MACE-MPA-0 (machine-learned potential) gives a Cd atom occupying a Sb lattice site (site 2 of 2) in rhombohedral RhCaSb2 in R3m (1-in-16 replacement) an energy of substitution of 0.62 eV.
GGA-PBEsol predicts that monoclinic Zn2Ag6Au in C2/m has a G_Hill of 23.26 GPa, a Young's modulus E in the Hill approximation of 65.57 GPa, a Hill-averaged Poisson ratio of 0.409, a polycrystalline longitudinal sound velocity of 3.678 km s⁻¹, a transverse elastic wave velocity in the polycrystal of 1.441 km s⁻¹ and a Debye temperature from elastic wave velocities of 192.8 K.
HSE predicts that the (100) facet of tetragonal AuCs2H5 in I4mm (6.2 Å thick) has an electron affinity χ of 1.03 eV.
DFT-LDA predicts that the (110) facet of tetragonal CuAgY in I4mm (12.5 Å thick) (remark: doubtful: it includes the strain energy of another functional's geometry) has a surface energy γ of 1.20 J/m2.
MACE-MPA-0 (machine-learned potential) gives monoclinic Ru4Li3NaO8 in C2/m a formation enthalpy of -1.23 eV/atom.
r²SCAN predicts that the (11-20) facet of trigonal Sn2Au2CaSr in P-3m1 (4.8 Å thick) has an E_vac − E_F of 3.43 eV.
r²SCAN predicts that the (010) facet of orthorhombic ZnNi8Si2 in Immm (9.3 Å thick) has a ⟨d_NN⟩ of 2.319 Å, a film thickness (nucleus to nucleus) of 8.372 Å and a shortest interatomic distance of 2.253 Å.
GGA-PBEsol predicts that a film, in (110) orientation, of NiRh4Ir4 (roughly 11 angstroms thick, using the ordered phase's crystallographic axes, outermost iridium atoms replaced by platinum) has an E_vac − E_F of 5.34 eV.
r²SCAN gives a neutral Si-site vacancy (site 2 of 2) in orthorhombic Ti3TaSi2Ge2 in Pmm2 (supercell size: 32 atoms, reference: pure elements) an E_f of 2.13 eV.
DFT-LDA gives cubic Ni2ScSb in Fm-3m a calculated energy gap of 0.00 eV.
HSE gives the (100) facet of monoclinic BiKO2 in C2/c (6.4 Å thick) a ⟨d_NN⟩ of 2.187 Å, a film thickness (nucleus to nucleus) of 5.055 Å and a shortest interatomic distance of 2.054 Å.
GGA-PBEsol predicts that an Ag atom occupying a Ni lattice site (site 1 of 5) in rhombohedral Ni5PdPt2 in R3m (Ag doping level: 20%) has a density of states within about 0.4 eV of the Fermi energy of 1.307 states/eV per atom, a spin polarization near E_F of -55.65 %, a net spin magnetization integrated over the cell of 3.356 Bohr magnetons and a maximum site-projected spin moment of 0.786 Bohr magnetons.